Computed values

When TiHf2 (Cmmm) is calculated with optB88-vdW, the electronic density of states near the Fermi level (within about 0.2 eV) is 1.890 states/eV per atom.
We ran TASK on ZrPtSe2Te2 (P3m1) (uniaxial [11-20] strain of +0.75%) and found that its electronic density of states near the Fermi level (within about 0.2 eV) is 0.109 states/eV per atom.
We ran HISS on Ba2SiAl (R3m) (remark: doubtful: the cell's symmetry or starting geometry may have kept it from a lower structure) and found that its electronic density of states near the Fermi level (within about 0.2 eV) is 0.871 states/eV per atom and its mean Fermi velocity ⟨v_F⟩ is 3.880 10⁵ m/s.
When EuCa2Zn2 (Cmmm) is calculated with PBEsol+SOC, the electronic density of states near the Fermi level (within about 0.2 eV) is 1.275 states/eV per atom, the highest spin moment of any atom is 6.650 μ_B and the largest orbital moment magnitude on any atom is 0.240 μ_B.